Calculated properties

With LAK on r2SCAN geometries, we obtain for a Zn atom (bonded to 4 O; 2.39 Å from the defect) at interstitial H (charge +1; as a hydroxyl; nearest metals Zn at 2.4 Å, In at 2.7 Å, Ga at 2.8 Å, In at 2.8 Å and Zn at 3.0 Å) in a-InGaZnO (In:Ga:Zn = 5:1:3) (remark: such values missed their lab check; a learned potential made the glass) a quadrupole coupling C_Q of ⁶⁷Zn of 19.4 MHz.

With HSE06 on r2SCAN geometries, we obtain for a Zn atom (bonded to 4 O at 1.96 to 2.17 Å) in a-In-Zn-O (cation ratio In:Zn = 1:3) (no defects, quench #4) (remark: such values missed their lab check; a learned potential made the glass) a quadrupole coupling C_Q of ⁶⁷Zn of 24.6 MHz.

With HSE06 on r2SCAN geometries, we obtain for a Zn atom (bonded to 5 O; to 4 O without the defect; 3.75 Å from the defect) at an O vacancy holding one H (charge -1; as H on metal; the missing O was bonded to 1 In and 3 Zn; nearest metals Zn at 1.7 Å, Zn at 1.9 Å, Zn at 2.6 Å, In at 3.1 Å and Ga at 3.3 Å) in amorphous InGaZnO4 (remark: such values missed their lab check; a learned potential made the glass; metals trap two of the electrons, and in HSE06 such forms are almost never as stable as charge +1) a quadrupole coupling C_Q of ⁶⁷Zn of -23.4 MHz.

With LAK on r2SCAN geometries, we obtain for a Zn atom (bonded to 5 O; 3.52 Å from the defect) at interstitial H (charge -1; as H on metal; nearest metals Zn at 1.7 Å, In at 2.1 Å, Zn at 2.3 Å, Ga at 2.6 Å and In at 3.2 Å) in a-InGaZnO (In:Ga:Zn = 1:1:2) (remark: such values missed their lab check; a learned potential made the glass; usually not the lowest form at this charge) a quadrupole coupling C_Q of ⁶⁷Zn of 33.0 MHz.

With DFT (r2SCAN), we obtain for a Zn atom (bonded to 4 O; 3.92 Å from the defect) at an O vacancy (charge +2; the missing O was bonded to 4 In; nearest metals In at 1.8 Å, In at 2.2 Å, In at 2.2 Å, In at 2.8 Å and In at 3.6 Å) in a-InGaZnO (In:Ga:Zn = 5:1:6) (remark: such values missed their lab check; a learned potential made the glass; includes a lasting rearrangement of the glass) a quadrupole coupling C_Q of ⁶⁷Zn of -24.2 MHz and a field-gradient asymmetry η of 0.38.

With r2SCAN with semicore states, we obtain for a Zn atom (bonded to 4 O at 1.84 to 2.33 Å) in amorphous Ga-Zn oxide (Ga:Zn = 1:1) (defect-free, quenched sample 2) (remark: such values missed their lab check; a learned potential made the glass) a quadrupole coupling C_Q of ⁶⁷Zn of -39.6 MHz.

With HSE06 on r2SCAN geometries, we obtain for a Zn atom (bonded to 4 O; 2.23 Å from the defect) at interstitial H (charge -1; as a hydroxyl; nearest metals Zn at 2.2 Å, Zn at 2.7 Å, In at 2.7 Å, Zn at 2.7 Å and Zn at 2.8 Å) in a-InGaZnO (In:Ga:Zn = 1:1:4) (remark: such values missed their lab check; a learned potential made the glass; it may ionize in a larger cell; metals trap two of the electrons, and in HSE06 such forms are almost never as stable as charge +1) a quadrupole coupling C_Q of ⁶⁷Zn of 34.6 MHz.

Calculations on a Zn atom (bonded to 3 O; to 4 O without the defect; 2.36 Å from the defect) at an O vacancy (charge +2; the missing O was bonded to 1 Ga and 3 Zn; nearest metals Ga at 2.1 Å, Zn at 2.2 Å, Zn at 2.4 Å, Zn at 3.1 Å and Zn at 3.1 Å) in a-Ga-Zn-O (cation ratio Ga:Zn = 1:2) with HSE06 on r2SCAN geometries (remark: such values missed their lab check; a learned potential made the glass) yield a quadrupole coupling C_Q of ⁶⁷Zn of 53.6 MHz.

Calculations on a Zn atom (bonded to 4 O at 1.87 to 2.11 Å) in amorphous Ga-Zn oxide (Ga:Zn = 1:5) (defect-free, quenched sample 2) with r2SCAN with semicore states (remark: such values missed their lab check; a learned potential made the glass; the sign means little, as η is near 1) yield a quadrupole coupling C_Q of ⁶⁷Zn of -22.9 MHz.

Calculations on a Zn atom (bonded to 4 O; 3.74 Å from the defect) at an O vacancy holding one H (charge -1; as H on metal; the missing O was bonded to 1 Ga and 2 Zn; nearest metals Zn at 1.6 Å, Ga at 1.6 Å, Zn at 2.2 Å, Zn at 2.6 Å and In at 3.3 Å) in a-InGaZnO (In:Ga:Zn = 2:1:1) with DFT (r2SCAN) (remark: such values missed their lab check; a learned potential made the glass; the structure isn't a minimum in HSE06; it may ionize in a larger cell; metals trap two of the electrons, and in HSE06 such forms are almost never as stable as charge +1) yield a quadrupole coupling C_Q of ⁶⁷Zn of 21.1 MHz and a field-gradient asymmetry η of 0.89.

With DFT (r2SCAN), we obtain for a Zn atom (bonded to 5 O; to 4 O without the defect; 3.82 Å from the defect) at an O vacancy (charge 0; the missing O was bonded to 1 In, 1 Ga and 2 Zn; nearest metals Zn at 1.7 Å, In at 1.7 Å, Ga at 2.0 Å, Zn at 2.4 Å and Zn at 3.5 Å) in a-InGaZnO (In:Ga:Zn = 2:1:3) (remark: such values missed their lab check; a learned potential made the glass; it may ionize in a larger cell; includes a lasting rearrangement of the glass) a quadrupole coupling C_Q of ⁶⁷Zn of -21.9 MHz and a field-gradient asymmetry η of 0.88.

Calculations on a Zn atom (bonded to 5 O; 3.45 Å from the defect) at an O vacancy holding one H (charge +1; as H on metal; the missing O was bonded to 2 In and 1 Ga; nearest metals Ga at 1.7 Å, In at 2.2 Å, In at 2.3 Å, Zn at 2.7 Å and Zn at 3.5 Å) in amorphous In-Ga-Zn oxide (In:Ga:Zn = 4:2:3) with DFT (r2SCAN) (remark: such values missed their lab check; a learned potential made the glass; the sign means little, as η is near 1) yield a quadrupole coupling C_Q of ⁶⁷Zn of 14.5 MHz and a field-gradient asymmetry η of 0.94.